Computed values

Formula; Method; Remark; Migration barrier of the pair of substitutional Mg and a vacancy on Al sites (along [1-10]) [eV]; Migration barrier of the pair of substitutional Mg and a vacancy on Al sites (along [11-2]) [eV]
Mg diffusion along the Σ3 (111)[1-10] symmetric tilt grain boundary in fcc Al; RPBE; the same calculation in r2SCAN missed its lab check; 0.56; 0.56